Computed values

formula	space group	case	theory	result
CdHg2Se2Te	Cmc21	(110) surface, 19.8 Å film	MACE-MPA-0 (machine-learned potential)	surface energy σ 0.11 J m-2
FePd3Cu	Cmcm	(100) surface, 7.8 Å film	HISS	magnetic moment per atom 0.79 Bohr magnetons per atom
Br2 Cs2 I4 Ta1	C2/m	(1 1 0) surface plane, 12.9 Å film	HSE06 hybrid DFT	calculated energy band gap 0.00 eV
Br1 I2 Na3	I4/mmm	-	PET-OMAD-S (machine-learned potential)	GH 10.00 GPa; modulus of elasticity (Hill average) 25.02 GPa; second-order elastic constant C11 28.95 GPa; second-order elastic constant C12 13.93 GPa; second-order elastic constant C13 6.83 GPa; second-order elastic constant C33 37.73 GPa
Hf1 Se6 Ta1 Ti1	Cm	-	rVV10	density of states within about 0.2 eV of the Fermi energy 0.445 states/eV per atom
Ca1 Co1 Ga4	P21/m	substitutional Al impurity at the Co site (Al(Co)), 1 in 4	r2SCAN meta-GGA	a 4.141 Å; b-axis length 6.580 Å; c lattice constant 8.031 Å; average nearest-neighbor distance at the 7-coordinate dopant site 2.619 Å; change in average atomic volume 2.996 %
Be2 Li1 Na1 P2	P-3m1	(11-20) surface plane, 9.1 Å film	DFT (PBEsol)	valence band maximum below the vacuum level 4.59 eV
Pd3AgCu2	P-3m1	-	EAM (force field)	lowest zone-center optical phonon frequency (negative if imaginary) 42.91 1/cm